Simulation summary

HfMoN2 in P-3m1 (+1% biaxial strain in the (11-20) plane) was studied in PET-MAD-S 1.6 (machine-learned potential), where its energy difference ΔE with respect to the unstrained lattice equals 3.591 meV atom⁻¹ and its mean in-plane normal stress in the tension-positive convention equals 5.283 GPa.